compound	symmetry	system	theory	remark	result	measured
InCuO	P-42m	-	DFT (r2SCAN)	-	volume 17.1 Å³ per atom	-
TiPtSi	F-43m	-	revPBE	-	calculated smallest direct gap 1.761 eV	-
NiZn5O6	P3m1	-2% biaxial strain in the (0001) plane	DFT-PBEsol	-	strain normal to the (0001) plane 2.310 %	-
Rb2Pt3S4	Fmmm	-	HSEsol	-	calculated smallest direct gap 2.534 eV	-
Ba4HfSnO8	C2/m	-	DFT-PBEsol	doubtful: it includes the strain energy of another functional's geometry	formation energy -2.81 eV per atom	-
CdSiNSb	P3m1	at 0.5 GPa	DFT (r2SCAN)	-	volume 21.1 Å³ per atom	-
HfZrO4	I41/a	-	LAK	doubtful: it includes the strain energy of another functional's geometry	energy relative to the R-3m structure -46.45 meV/atom	-
HgB2CGe	Pmn21	-	PET-OMat-S (machine-learned potential)	-	formation energy 0.52 eV per atom	-
TaNbO5	I4mm	at 4 GPa	DFT-PBE	-	change in volume -2.771 %	-
Cd2SeTe	P-4m2	-	DFT (r2SCAN)	-	density 5.601 g/cm³; mean distance to the nearest neighbour 2.718 Å; lattice constant a 4.498 Å; lattice constant c 6.323 Å; shortest distance from Cd to another atom 2.686 Å	-
HgZnSSe	R3m	-	DFT-PBEsol	-	lowest optical phonon at the zone centre (negative if imaginary) 36.36 cm⁻¹	-
TiSnS2Se2	-	sheet, -0.5% biaxial strain in its plane	SevenNet-l3i5 (machine-learned potential)	-	energy relative to the unstrained cell 0.429 meV/atom; mean in-plane stress, positive in tension -0.357 N/m	-
Au3In2	P-3m1	+1% uniaxial strain along [11-20]	DFT-PBE	-	volume 22.0 Å³ per atom	-
SrCaPb2O6	P4/mmm	-	revTPSS	doubtful	density of states within about 0.2 eV of the Fermi level 0.072 states/eV per atom	-
TaMoS3Se	P3m1	-	rSCAN	-	density of states within about 0.2 eV of the Fermi level 0.416 states/eV per atom	-
Na4LiH5	I4/mmm	-	HSE06+D3(BJ)	-	calculated smallest direct gap 4.921 eV	-
Ni3Fe	Pmmn	+3% biaxial strain in the (001) plane, other dimensions held	DFT-PBE	doubtful	energy relative to the unstrained cell 24.78 meV/atom	-
TiO2	P3221	-	DFT-PBE	-	lattice constant a 5.749 Å; lattice constant c 6.317 Å; density 2.200 g/cm³; mean distance to the nearest neighbour 1.819 Å	TiO2 (rutile, P42/mnm): density 4.24 g/cm³
AlGaP2Se8	C2	-	DFT (r2SCAN)	-	formation energy -0.37 eV per atom	-
L12 PtCu3	-	-	DFT-PBEsol	-	lattice constant a 3.667 Å; density 12.99 g/cm³; mean distance to the nearest neighbour 2.593 Å	a = 3.717 Å (cubic)
Ho7Cr4Sn13	Pm	-	DFT-PBE	-	lattice constant a 11.51 Å; lattice constant b 4.450 Å; lattice constant c 11.57 Å; β of the conventional cell 90.10 °	-
Cu2H2OS	Pm	-1.6% biaxial strain in the (001) plane	MACE-MPA-0 (machine-learned potential)	-	volume 12.0 Å³ per atom	-
Mn3Fe9Co4	Pmmm	-0.75% uniaxial strain along [001]	DFT-PBE	-	density of states within about 0.4 eV of the Fermi level 0.981 states/eV per atom; spin polarisation near the Fermi level 15.01 %; largest spin moment on one atom 2.440 μB; energy relative to the unstrained cell 0.313 meV/atom; uniaxial stress, positive in tension -1.227 GPa	-
Mn3HgSTe3	P3m1	-	PET-OMat-S (machine-learned potential)	without LO-TO splitting	highest zone-center phonon frequency 288 cm⁻¹	-